DFT results

Calculations on Al5PAs4 [R3m] (+3% biaxial strain in the (0001) plane) with PBE yield an elastic strain energy of 19.10 meV/atom and a mean in-plane stress (negative in compression) of 4.271 GPa.
With PBEsol, we obtain for rhombohedral MgPbSSe [R3m, rhombohedral] a B_0 of 62 GPa.